Formula, Space group, System, Functional, Remark, Minimum interatomic distance r_min for O-O pairs [Å], Closest O···Ni contact [Å], Closest O···Si contact [Å], Minimum interatomic distance r_min for Ni-Ni pairs [Å], Closest Ni···Si contact [Å], Minimum interatomic distance r_min for Si-Si pairs [Å]
nickel silicide NiSi, Pnma, "oxygen atoms inserted at random interstitial positions, 3.1 per 100 lattice sites", PBEsol, "a cell changed shape, which a film might not allow", 2.71, 1.92, 1.66, 2.43, 2.15, 2.47